Simulation summary

[a mean-field microkinetic model on r2SCAN+rVV10//rev-vdW-DF2 (worse than guessing on published processes)] Ir growth on the Ir(111) surface by thermal ALD with CpIr(CO)2/O2/H2 cycles, doses: 10 Pa for 2 s then 100 Pa for 10 s then 100 Pa for 10 s, with 5 s purges (remark: this model missed its lab check; the precursor already loosens a ligand as it lands; the model has no sink for the precursor's carbon, so any that stays limits growth; no sign that the precursor is stable): highest temperature of the ALD window (scanned from 50 to 400 °C) = 400 °C
[a mean-field microkinetic model on optB88-vdW//rev-vdW-DF2 (worse than guessing on published processes)] thermal Ru ALD recipe on Ru(10-15) with a Ru(C6H6)(CHD) dose, then a dose of O3, then one of H2, doses: 10 Pa for 2 s then 100 Pa for 10 s then 100 Pa for 10 s, with 5 s purges, chd: 1,3-cyclohexadiene (remark: this model missed its lab check; every site acts as a step edge in the model; the precursor already loosens a ligand as it lands; the model has no sink for the precursor's carbon, so any that stays limits growth; no sign that the precursor is stable; the window has gaps; near this end, growth that counts as self-limited may still rise with the dose): highest temperature of the ALD window (scanned from 50 to 400 °C) = 400 °C
[a mean-field microkinetic model on rev-vdW-DF2 (worse than guessing on published processes)] RhSi deposition by thermal ALD on (011)-oriented, silicon-terminated RhSi (isostructural with MnP, b < a < c) exposed to [RhCl(CO)2]2 and then SiH2Cl2 in each cycle, doses: 10 Pa for 2 s then 100 Pa for 10 s, with 5 s purges (remark: this model missed its lab check; growth from the precursor alone may be false; the model has no sink for the precursor's carbon, so any that stays limits growth; no sign that the precursor is stable; some by-products' volatility is assumed; saturation is unsure, as dense layers rebuild the surface; rests on which adsorbates are assumed to crowd each other; a dose's limit may be the assumed depth at some temperatures): highest temperature of the ALD window (scanned from 50 to 400 °C) = 375 °C
[a mean-field microkinetic model on r2SCAN+rVV10//rev-vdW-DF2 (worse than guessing on published processes)] Rh growth on Rh(111) by thermal ALD with successive exposures to Rh(hexafluoroacetylacetonate)(CO)2, O2 and NH3, doses: 10 Pa for 2 s then 100 Pa for 10 s then 100 Pa for 10 s, with 5 s purges, hfac: hexafluoroacetylacetonate (remark: this model missed its lab check; the model has no sink for the precursor's carbon, so any that stays limits growth; no sign that the precursor is stable; the slab's lower magnetic state isn't used): highest temperature of the ALD window (scanned from 50 to 400 °C) = 400 °C
[a mean-field microkinetic model on RPBE//rev-vdW-DF2 (worse than guessing on published processes)] thermal ALD of molybdenum films on the Mo(110) substrate by sequential exposures to [Mo(acac)3] and HCOOH, doses: 10 Pa for 2 s then 100 Pa for 10 s, with 5 s purges, acac: acetylacetonate (remark: this model missed its lab check; the precursor already loosens a ligand as it lands; the model has no sink for the precursor's carbon, so any that stays limits growth; no sign that the precursor is stable; saturation is unsure, as dense layers rebuild the surface): highest temperature of the ALD window (scanned from 50 to 400 °C) = 400 °C
[a mean-field microkinetic model on rev-vdW-DF2 (worse than guessing on published processes)] thermal ALD of RhAl on Al/Rh-terminated RhAl(110) from Rh(CH2CHCH2)(CO)2, then AlI3, then H2, doses: 10 Pa for 2 s then 100 Pa for 10 s then 100 Pa for 10 s, with 5 s purges (remark: this model missed its lab check; the model has no sink for the precursor's carbon, so any that stays limits growth; no sign that the precursor is stable; the precursor may go on decomposing, so the real window may end far lower; the film may be impure; by-products leave only because the model's crowding weakens their binding): highest temperature of the ALD window (scanned from 50 to 400 °C) = 400 °C